First-principles data

slab model of the monoclinic ZrO2 (001) surface (P21/c, free-standing, 4 cation layers), with 2 adsorbed H2O per face in a 27 Å² surface unit cell by PBEsol on r2SCAN+rVV10 geometries (remark: not checked against measurements; sensitive to the arrangement of H) → magnitude of the vacuum-level step across the film 0.00 eV
a free-standing (211) film of 5 cation layers cut from antipolar orthorhombic (Pbca) HfO2, indexed on a 10.0 × 5.2 × 5.0 Å cell, with 8 H2O taken up on each face per 89 Å² cell by LDA on r2SCAN+rVV10 geometries (remark: not checked against measurements; some molecules are loosely bound and turn easily; sensitive to the arrangement of H) → magnitude of the vacuum-level step across the film 0.01 eV